{"compound": "Si₂N₂O on (001) silicon", "system": "Si atom (bonded to 2 N at 1.73 to 1.78 Å and 2 Si at 2.27 to 2.45 Å; 0.3 Å into the amorphous Si2N2O from the interface) in a stack", "method": "PBEsol ΔSCF on HSE06 geometries", "remark": "atoms' shifts narrowly missed their lab check; one small model of the interface; the frozen core made Si's shifts 12% too large in test molecules; includes this model's interface dipole", "Si 2p binding energy shift relative to the average inside the Si layer [eV]": 0.89, "initial-state ΔBE(Si 2p) vs. mean line in the Si interior [eV]": 0.38, "screening contribution to the Si 2p binding energy shift relative to the average in the interior of the Si layer [eV]": 0.51}
{"compound": "2H-AlN", "system": "O_{N}–V_{N}, charge -1, spin 1/2, about Cs symmetry, nucleus: Al with 2 N at 2.01 to 2.02 Å and 1 Al at 2.61 Å, with the most spin", "method": "DD-PBE0 on HSE06 geometries", "remark": "the isotropic part lacks core polarization", "a_iso(²⁷Al) [MHz]": 0.36, "axial part b of the aluminum-27 hyperfine interaction (A∥ = A_iso + 2b) [MHz]": 17.2}
{"compound": "amorphous oxide with a metal composition of In:Ga:Zn = 10:1:1", "system": "O atom (of a hydroxyl; neighbours Zn at 2.08 Å (which has 4 O), In at 2.18 Å (5 O), In at 2.35 Å (6 O); H at 0.985 Å; 0.99 Å from the defect) at interstitial H (charge +1; as a hydroxyl; nearest metals In at 2.5 Å, In at 2.7 Å, Zn at 2.7 Å, In at 2.9 Å and In at 3.1 Å), spectral broadening 1 eV, measured ZnO peak used as the energy calibration standard", "method": "LAK with a full core hole on r2SCAN geometries", "remark": "such values missed their lab check; a learned potential made the glass", "rising-edge energy at 0.25 Mb in the O K-edge absorption spectrum [eV]": 533.60, "normalized first moment of the O K-edge XAS spectrum over 528–548 eV [eV]": 539.07, "location of the 1st of 2 maxima in the O K-edge absorption cross-section [eV]": 536.9, "position of the 2nd of 2 oxygen K-edge absorption peaks [eV]": 541.3}
{"compound": "a-Ta₂O₅ with an OH site density of 4.7 sites/nm²", "system": "reaction C4H12NOSi* + H2O → C4H13NOSi + OH* at a full inhibitor layer of bis(dimethylamino)dimethylsilane (bound by SiMe2(NMe2)2 + H* → SiC4H12N* + C2H7N; 3.1 per nm²), supercell area 1.27 nm², p_gas = 10 Pa", "method": "transition-state theory on ωB97M-V//r2SCAN+rVV10", "remark": "r2SCAN+rVV10 missed its lab check on layers' densities and losses; a lower path may exist; one patch of a glass that a learned potential made; the products lie above the transition state; the slab has a lower form", "E_a(from adsorbed state, 250 °C) in the Arrhenius rate law [eV]": 0.87, "log10 of the first-order rate constant for reaction of the adsorbed species, in s⁻¹, at 250 °C": 4.3, "log10 γ (γ = reaction probability per collision) at 250 °C": -9.8}
{"compound": "a free-standing (110) film of 7 cation layers cut from tetragonal (P42/nmc) ZrO2", "system": "indexed on a 3.6 × 3.6 × 5.2 Å cell, bare", "method": "r2SCAN on r2SCAN+rVV10 geometries", "remark": "not checked against measurements; it may have no barrier to the lower form; only metastable", "γ_surf (mean of both faces) [J m⁻²]": 1.8, "excess energy over the monoclinic bulk crystal (space group P21/c) [meV per cation]": 508.2, "absolute vacuum-level difference between the two surfaces [eV]": 0.01}
{"compound": "gaseous AgF2", "system": "name: silver difluoride", "method": "r2SCAN-D4//ωB97X-D3(BJ)", "remark": "not checked against measurements", "vertical electron affinity (VEA) [eV]": 4.02, "adiabatic EA [eV]": 4.19, "anion VDE [eV]": 4.43}
{"compound": "perovskite SrTiO3 with 1 La for Sr and 1 Al for Ti in 4 formula units", "system": "lowest arrangement found, (111) film at -2% biaxial strain, space group P1", "method": "DD-PBE0 on r2SCAN+rVV10 geometries", "remark": "not checked against measurements; for one orientation of the dopants", "calculated VBM–CBM gap [eV]": 3.6}
{"compound": "zircon (ZrSiO₄)", "system": "point defect Al_{Zr}", "method": "DFT-HSE06", "remark": "the host's gap may be too narrow; not checked against measurements", "ε(−1/+1) − E_v [eV]": 1.03, "E_c − ε(−1/+1) [eV]": 5.42}
{"compound": "BaMg4Ge3", "space_group": "P4/mmm", "system": "r2SCAN structure", "method": "HSE06 + Boltzmann transport with a constant relaxation time", "remark": "the same calculation in r2SCAN missed its lab check on Hall coefficients for a constant mean free path; its Fermi surface is small, so slight doping could change this greatly; the mean Hall coefficient's sign depends on the scattering that is assumed", "ordinary low-field Hall coefficient R_H for B ∥ a at 295 K (negative for electrons) [×10⁻¹⁰ m³/C]": -81.8, "ordinary Hall coefficient R_0 in the low-field limit (T = 295 K, H ∥ c, negative for electrons) [×10⁻¹⁰ m³/C]": -138, "ordinary Hall effect (OHE) coefficient averaged over orientations at 295 K (weak field, negative for electrons) [×10⁻¹⁰ m³/C]": -101}
{"compound": "bare Mo(110)", "system": "reaction Ru(EtCp)2 → C14H17Ru* + H* (by C-H scission; Ru(EtCp)2 = bis(ethylcyclopentadienyl)ruthenium) at a full inhibitor layer of (dimethylamino)trimethylsilane (bound by SiMe3(NMe2) → SiC5H14N* + ½ H2; 2.0 per nm²), 1.54 nm² cell", "method": "r2SCAN+rVV10", "remark": "the inhibitors move aside, over an unknown barrier", "net Bader charge of the reacting Mo atom at the TS [e]": 0.22, "net Bader charge of the reacting C atom at the TS [e]": -0.33, "net Bader charge of the reacting H atom at the TS [e]": -0.11}
{"compound": "wurtzite AlN alloyed with Gd at 8.33% of the cation sites", "system": "(0001) film, -3% biaxial strain, one Al₄₄Gd₄N₄₈ SQS", "method": "r2SCAN+rVV10", "remark": "not checked against measurements", "lattice parameter a [Å]": 3.074, "unit-cell edge c [Å]": 5.136}
{"compound": "Cu(111) (clean)", "system": "band of the symmetric Cu-N stretch of NH bonded to C and two Cu (one mode per cell) at the reacting site after the step aniline → NHPh* + H* (aniline dissociates at a bond to H), in-plane cell area of 0.9 nm²", "method": "r2SCAN+rVV10", "remark": "the product may have lower forms", "average length of the stretching bonds [Å]": 2.050, "Cartesian interatomic force constant along the bond [eV/Å²]": 3.4, "share of the assigned vibration in the band [%]": 50}
{"compound": "wurtzite Al₀.₆₇Sc₀.₃₃N with 2.08% Zn on the cation sublattice and 2.08% O on the anion sublattice", "system": "zero stress, one Al₃₁Sc₁₆ZnN₄₇O special quasirandom structure (SQS), single-domain", "method": "DFT (LDA)", "remark": "the same calculation in r2SCAN+rVV10 missed its lab check", "piezoelectric modulus d33 [pm/V]": 41.4, "piezoelectric modulus d31 [pm/V]": -14.3, "piezoelectric modulus d15 [pm/V]": -2.7, "effective d33,f of a film clamped by its substrate, along c [pm/V]": 18.27}
{"compound": "a-Si₃N₄ surface bearing 4.3 NH₂ groups and 4.3 NH groups per nm²", "system": "isopropoxodimethylaluminium adsorbed, supercell area 1.16 nm², p_gas = 10 Pa", "method": "transition-state theory on HSE06-D3(BJ)//r2SCAN+rVV10", "remark": "not checked against measurements; one patch of a glass that a learned potential made; the slab has a lower form", "log10 of the equilibrium fractional coverage of the molecular (non-dissociated) precursor state at 250 °C, ignoring its reactions": 0.0}
{"compound": "Ni at the Σ7 (321)[-111] symmetric tilt grain boundary in bcc W", "system": "substituting for W 3.0 Å from the boundary plane, one solute atom per 0.94 nm²", "method": "DFT-r2SCAN", "remark": "this method missed its lab check", "impurity segregation energy with respect to the substitutional position in bulk W (negative = attractive) [eV]": -0.33}
{"compound": "reaction Pt(MeCp)(CH3)3* → Pt(CH3)3* + (MeCp)* on Pt(111)", "method": "RPBE//rev-vdW-DF2", "remark": "the reactant is unbound in this method, so this means little", "activation barrier relative to the adsorbed reactant [eV]": 0.64}
{"compound": "third intermediate in the aqueous cleavage of the Si-O bond of SiF3-OSi(OH)3 (a cluster model of SiO2) by F⁻", "system": "3 further explicit waters, etchant at 1 mol/L, associative path; at this point: adduct", "method": "ωB97M-V/SMD//B3LYP-D4", "Wiberg bond order between the central Si and the leaving O": 0.31, "IAO partial charge of the central Si [e]": 1.98, "leaving O atom charge (IAO) [e]": -0.85}
{"compound": "elementary step Mo(NH)(CO)* → Mo(NH)* + CO* on the Mo/N termination of β-Mo₂N(001)", "method": "harmonic transition-state theory on rev-vdW-DF2", "remark": "this method missed its lab check on barriers; the program warned about an electronic state; an earlier saddle may be higher", "log10 k_b (s⁻¹ per site, unit coverages) at 300 °C": 10.3}
{"compound": "[Mg(HPO₄)(H₂O)₅] dissolved in water", "system": "octahedral, singlet, ligand bound by 1 phosphoryl O, protonated at phosphoryl O; ligand, in any protonation state: phosphate", "method": "B3LYP-D4/C-PCM with 12 explicit outer waters", "average Mg–O(phosphoryl) bond length [Å]": 2.052, "average magnesium–water bond length [Å]": 2.119, "total number of HBs donated to the outer solvating waters": 9, "total number of HBs accepted from the outer solvating waters": 7}
{"compound": "amorphous oxide of Ga and Zn in the atomic ratio 2:1", "system": "Ga atom (neighbours O at 1.84, 1.85, 1.85 and 1.90 Å; nearest metal Ga at 3.03 Å; 4.43 Å from the defect) at an O vacancy (charge +1; the missing O was bonded to 3 Ga; nearest metals Ga at 1.5 Å, Ga at 2.0 Å, Ga at 2.9 Å, Zn at 3.4 Å and Ga at 3.5 Å)", "method": "LAK on r2SCAN geometries", "remark": "not checked against measurements; a learned potential made the glass; the isotropic part lacks core polarization; this form is never the stable one in HSE06", "⁶⁹Ga isotropic hyperfine coupling constant [MHz]": 44.8, "⁶⁹Ga principal hyperfine coupling (smallest in magnitude) [MHz]": 41.1, "intermediate-magnitude principal value of the ⁶⁹Ga hyperfine tensor [MHz]": 41.6, "⁶⁹Ga HFC tensor principal value of greatest magnitude [MHz]": 51.6}
{"compound": "gas-phase reaction MoCl5 + Si(OH)2(OSiH3)2 → Mo(OSi(OH)(OSiH3)2)Cl4 + HCl", "system": "second reactant: a molecular model of a geminal silanol; surface modeled: silica", "method": "ωB97X-D3(BJ)", "Mo-O distance (new bond, first product) [Å]": 1.76, "Mayer bond order (MBO) of the newly formed Mo–O bond in the first product": 1.18, "partial atomic charge (Hirshfeld) on Mo in product 1 [e]": 0.74, "H-Cl bond length in the second product (bond formed by the reaction) [Å]": 1.28, "Mayer bond order of the new H-Cl bond in the second product": 0.99}
{"compound": "a-SiO₂ with an OH site density of 4.1 sites/nm²", "system": "reaction O-[C3H9Si]* + HfCp2Me2 → O-Hf(C5H5)2Me* + [C3H9Si]Me (HfCp2Me2 = bis(cyclopentadienyl)dimethylhafnium) at a full inhibitor layer of (dimethylamino)trimethylsilane (bound by SiMe3(NMe2) + H* → SiC3H9* + C2H7N; 2.8 per nm²), supercell area 1.45 nm², p_gas = 10 Pa", "method": "transition-state theory on ωB97M-V//r2SCAN+rVV10", "remark": "not checked against measurements; a higher saddle may lie on the way; from a constrained structure, not a true saddle; one patch of a glass that a learned potential made; the slab has a lower form; with estimated vibrations", "log10 of the first-order rate constant for reaction of the adsorbed species, in s⁻¹, at 250 °C": -16.3}
{"compound": "the reaction CHCHCCH* + O* → CHCHCC* + OH* on Ru(10-15)", "method": "optB88-vdW//rev-vdW-DF2", "remark": "the same calculation in rev-vdW-DF2 missed its lab check", "activation barrier from reactants adsorbed at infinite separation [eV]": 1.32}
{"compound": "N-doped Pca2₁ Hf₀.₅Zr₀.₅O₂ with N substituting on 3.12% of the anion sublattice and compensating O vacancies on 1.56% of O sites", "system": "(001) film, 0% biaxial strain, one Hf₁₆Zr₁₆O₆₁N₂ SQS", "method": "r2SCAN+rVV10", "effective coordination number of hafnium": 6.7, "d_mean(Hf), bond length [Å]": 2.134, "effective coordination number of zirconium": 6.6, "d_mean(Zr), bond length [Å]": 2.144, "effective coordination number of oxygen": 3.4, "d_mean(O), bond length [Å]": 2.138}
{"compound": "GaN, layered hexagonal, buckling suppressed by constraint, cation-site dopants Mg (12.5%) and Ti (12.5%)", "system": "zero stress, one Ga₃₆Mg₆Ti₆N₄₈ special quasirandom structure (SQS)", "method": "HSE06 on r2SCAN+rVV10 geometries", "remark": "not checked against measurements", "energy relative to the wurtzite phase [meV per formula unit]": 300.4}
{"compound": "Si monovacancy on C49 ZrSi₂(130) with Si termination", "system": "most stable termination, unreconstructed", "method": "PBEsol + transition-state theory with r2SCAN vibrations", "remark": "the same calculation in r2SCAN missed its lab check on pure metals' adatoms; this ideal face wouldn't be stable in equilibrium", "log10 D_defect (cm²/s) at 300 °C, ∥ [001]": -4.8}
{"compound": "CrB-type HfAl", "space_group": "Cmcm", "system": "no grain boundaries, completely diffuse surface scattering, orientation average", "method": "r2SCAN+SOC + a Boltzmann size-effect model", "remark": "not checked against measurements; its bulk resistivity comes from a calculation that missed its lab check", "line resistivity at 295 K (5 nm CD, aspect ratio 1) [μΩ-cm]": 67.6, "line resistivity at 295 K (10 nm CD, aspect ratio 1) [μΩ-cm]": 49.4, "line resistivity at 295 K (20 nm CD, aspect ratio 1) [μΩ-cm]": 40.4, "line resistivity at 295 K (50 nm CD, aspect ratio 1) [μΩ-cm]": 35.4}
{"compound": "Re(0001) with 8.6 O per nm² on its terrace", "system": "etch step *ReO + *O → ReO2(g) (the Re is an adatom, and takes O from the terrace), 1.05 nm² cell", "method": "RPBE//r2SCAN+rVV10", "remark": "not checked against measurements; a structure isn't fully relaxed; the open-shell product is less sure", "product desorption energy [eV]": 3.29}
{"compound": "*MoO(OH)Br₂ → *MoO₂Br₂ + *H on t-MoSi₂(112) (tetragonal phase, Si-terminated)", "method": "rev-vdW-DF2", "remark": "this method puts whole depositions too far uphill; the surface itself rearranges", "ΔE of reaction with adsorbates at infinite separation [eV]": -0.17}
{"compound": "3C-SiC", "system": "point defect Pt_{C}, 1 × 10²⁰ neutral defects per cubic centimeter", "method": "PBEsol (partly with r2SCAN force constants) + T-matrix and Boltzmann transport", "remark": "the same calculation in r2SCAN missed its lab check; from a small supercell, whose images affect the defect strongly", "LTC at 300 K with the defect modelled solely by its mass difference ΔM [W/(m·K)]": 153, "phonon thermal conductivity at 300 K with defect-induced force-constant changes but no mass difference [W/(m·K)]": 246}
{"compound": "OH adsorbed on amorphous Al2O3 with 7.2 OH per nm²", "system": "coverage 0.90 per nm², reacted: OH2 (with H from the surface, on Al)", "method": "HSE06-D3//r2SCAN+rVV10", "remark": "not checked against measurements; one small patch, and a learned potential made the glass; the surface is metastable, as it has a lower form; other products may be lower", "reactive adsorption energy from the gas (negative if exothermic) [eV]": -1.18}
{"compound": "second transition state in the aqueous oxidation of the Si-Si bond of Si(SiH3)F2-SiH3 (a cluster model of silicon) by H2O2 with HF", "system": "3 further explicit waters, etchant at 1 mol/L, its parts already together, multistep oxidation; at this point: Si-O forms, Si-Si breaks, O-O breaks and H transfer", "method": "B3LYP-D4/C-PCM", "length of the Si–Si bond to the leaving group [Å]": 2.451, "imaginary-mode frequency ν_i (magnitude) [1/cm]": 368}